Computed values

r2SCAN+U run on RbTl2PuI6 in R3, #146 finished: local magnetic moment on Pu = 4.93 Bohr magnetons
r²SCAN run on Sc2Ti2SbAs in I4mm finished: shear modulus G = 62.2 GPa, E = 155 GPa, Poisson's ratio σ = 0.25, ρ = 5.43 g/cm³, bulk modulus = 101 GPa, universal anisotropy factor A_U = 0.60
r²SCAN run on TlBi2O4Br in P4/mmm, #123 finished: calculated bandgap = 1.77 eV
r²SCAN run on Y3CuSnSe7 in P63, #173 finished: mean atomic volume = 24.5 Å³/atom